DFT results

Formula  Case  Functional  Remark  Computed gap of the thin slab with its surface states (before the step) [eV]  Highest occupied level of the slab (before the step, relative to vacuum) [eV]  Lowest unoccupied level of the slab (before the step, relative to vacuum) [eV]  Computed gap of the thin slab with its surface states (at the transition state) [eV]  Computed gap of the thin slab with its surface states (after the step, with any gaseous product gone) [eV]  Highest occupied level of the slab (after the step, with any gaseous product gone, relative to vacuum) [eV]
(101) face of α-cristobalite (SiO$_{2}$) bearing 4.9 single silanols (≡Si–OH) per square nanometre  reaction Al-O-H* + LaCp3 → Al-O-La(C5H5)2* + CpH (next cycle's ligand exchange; following O-H* + AlMe3 → O-AlMe2* + CH4 and then O-AlMe2* + H2O → O-AlMe(OH)* + CH4 and then O-AlMe(OH)* + H2O → O-Al(OH)2* + CH4; the grafted Al is bonded to one O and one OH of the surface), 1.63 nm² cell  HSE06-D3(BJ)//r2SCAN+rVV10  the reference surface relaxed to a lower form; the starting fragment isn't quite the equation's  7.18  -8.50  -1.32  4.12  4.52  -6.19
β-Si3N4(0001) with 6.0 Si-H and 6.0 NH per nm²  etch step (*N)2(*NH)SiH + HCl(g) → (*N)2(*NH)SiCl + H2(g) (HCl replacing H), 1.50 nm² cell  HSE06-D3(BJ)//r2SCAN+rVV10  -  4.92  -5.74  -0.82  4.93  4.95  -5.94